Crystal	Symmetry	Case	Method	Average volume per atom [Å3/atom]
Hf₃NbO₈	#115	-0.75% (001) biaxial strain	PBEsol	11